{"formula": "Cs1 O5 Ta1 V1", "sg": "C2/m", "xc": "DFT (r2SCAN)", "magnetization M [μ_B/atom]": 0.00}
{"formula": "silver metavanadate (AgVO3)", "sg": "R-3", "xc": "r2SCAN+U", "formation energy [eV per atom]": -1.72}
{"formula": "Co1 Na2 O3", "sg": "Cmcm", "xc": "DFT (r2SCAN)", "calculated E_g (direct) [eV]": 1.24}
{"formula": "Lu1 Mg2 N4 Ta1", "sg": "P2/c", "xc": "hybrid DFT (HSE06)", "HSE06 band gap [eV]": 1.74}
{"formula": "calcium tungsten oxide (CaWO4)", "sg": "F-43m", "xc": "hybrid DFT (HSE06)", "magnetization M [μ_B/atom]": 0.00}
{"formula": "Co1 Mn2 Sb2", "sg": "Ibam", "xc": "DFT (r2SCAN)", "V/N [Å^3/atom]": 19.2}
{"formula": "Ac1 Pt3 Sn3 Th2", "sg": "P6_3/mcm", "xc": "DFT (r2SCAN)", "magnetization M [μ_B/atom]": 0.00}
{"formula": "Ag1 F7 Ru1", "sg": "Imma", "xc": "r2SCAN+rVV10", "largest site-resolved magnetic moment [μ_B]": 1.55, "magnetization [T]": 0.00, "energetic preference for ferromagnetism over the lowest-lying alternative ordering [meV per magnetic atom]": -79}
{"formula": "Fe1 O6 Sb1 Sr2", "sg": "P2_1/m", "xc": "r2SCAN+U", "theoretical density [g cm⁻³]": 5.94, "E_compound − E_competing phases [meV per atom]": 23}
{"formula": "Co5 Pt2 V1", "sg": "Pmmn", "xc": "DFT (r2SCAN)", "calculated E_gap [eV]": 0.00}
{"formula": "Cs6AuSbTe", "sg": "P-6", "xc": "the RPA on the volume (on PBEsol's orbitals)", "volume in the random-phase approximation [Å^3/atom]": 51.47}
{"formula": "Ca3 I5 In1 Te1", "sg": "R3m", "xc": "optB86b-vdW", "remark": "the crystal is unstable", "ΔE for release of solid I [eV per I atom]": 0.83}